rVV10+SOC run on SrGe2Te3 (#164) finished: compression modulus = 41 GPa
HSE run on KCdBiBr6 (P312) finished: compression modulus = 12 GPa